Computed values

compound  symmetry  functional  volume [Å³ per atom]
Mg4IrPtAl2  P-6m2, hexagonal  PBEsol  17.5